Calculated properties

Within DFT-PBE, SrNi2Ge2 (I4/mmm) (external pressure of 3 GPa) is found to have a relative volume change of -3.678 %.